Calculated properties

PBEsol gives Mg3CdTe4 [Pmm2] a hole effective mass mh* harmonically averaged over directions of 0.345 mₑ.
r2SCAN predicts that Al2Ga3InP6 [C2] has a hole effective mass mh* harmonically averaged over directions of 0.272 mₑ.
rev-vdW-DF2 predicts that a nanosheet of γ-H4NBr (1 layer thick) has a hole effective mass mh* harmonically averaged over directions of 5.765 mₑ.
PBEsol predicts that Mg2SbAs3 [Cmc2_1] has a hole effective mass mh* harmonically averaged over directions of 0.263 mₑ and a median energy of optical transitions of 2.906 eV.
PBEsol predicts that GeSiO4 [P21/c] has a hole effective mass mh* harmonically averaged over directions of 1.281 mₑ.
r²SCAN-L gives AgCd2AlS4 [I-42m] a hole effective mass mh* harmonically averaged over directions of 1.368 mₑ.
SG4 gives a nanosheet of TlAsS2 [P-1] (1 layer thick) a hole effective mass mh* harmonically averaged over directions of 3.736 mₑ.
r²SCAN+rVV10 predicts that CdI2-type SiS2 has a hole effective mass mh* harmonically averaged over directions of 0.490 mₑ.
BEEF-vdW predicts that PtTl2Cl5Br [I4mm] (remark: doubtful) has a hole effective mass mh* harmonically averaged over directions of 1.695 mₑ.
r²SCAN+D3(BJ)-ATM gives InAl4P5 [I-4] a hole effective mass mh* harmonically averaged over directions of 0.345 mₑ.
r2SCAN predicts that Pb3SeSTe [C2/c] (remark: doubtful) has a hole effective mass mh* harmonically averaged over directions of 0.129 mₑ.
r²SCAN+D3(BJ) predicts that a nanosheet of ZrHfS2Se2 [Cm] (2 ML) has a hole effective mass mh* harmonically averaged over directions of 0.235 mₑ.
PBEsol gives CoPS [P2_1/c] (remark: doubtful: the gap is so narrow that the bands may be inverted) a hole effective mass mh* harmonically averaged over directions of 0.342 mₑ.
r2SCAN gives AuCsTeSe2 [C2/c] (remark: doubtful) a hole effective mass mh* harmonically averaged over directions of 0.667 mₑ.
r²SCAN+D3(BJ)-ATM predicts that PdSe6I2 [P-1] has a hole effective mass mh* harmonically averaged over directions of 1.108 mₑ.
HSE06 predicts that SrAgO2 [C2/m] has a hole effective mass mh* harmonically averaged over directions of 0.882 mₑ.
mBEEF predicts that AuK2I2Br3 [P1] (remark: doubtful) has a hole effective mass mh* harmonically averaged over directions of 0.305 mₑ.
AK13 predicts that GaAgSe2 [Pna2_1] has a hole effective mass mh* harmonically averaged over directions of 0.506 mₑ.
TASK gives Br2ICl [C2/m] a hole effective mass mh* harmonically averaged over directions of 1.375 mₑ.
LDA gives GaInF6 [R-3] (remark: doubtful) a hole effective mass mh* harmonically averaged over directions of 3.243 mₑ.
r2SCAN predicts that ZrCaO3 [R3c] has a hole effective mass mh* harmonically averaged over directions of 2.299 mₑ.
PBEsol predicts that TaLaN2O [Pmc2_1] (remark: doubtful) has a hole effective mass mh* harmonically averaged over directions of 1.481 mₑ.
r2SCAN predicts that MnSc2Mg2S6 [C2/m] (remark: doubtful) has a hole effective mass mh* harmonically averaged over directions of 1.480 mₑ.
r2SCAN predicts that Zn3As2O8 [P-1] has a hole effective mass mh* harmonically averaged over directions of 1.693 mₑ and a median energy of optical transitions of 10.11 eV.